Formula, Theory, DOS near E_F (about ±0.2 eV) [states/eV per atom]
B27 TiSi, PBEsol, 0.296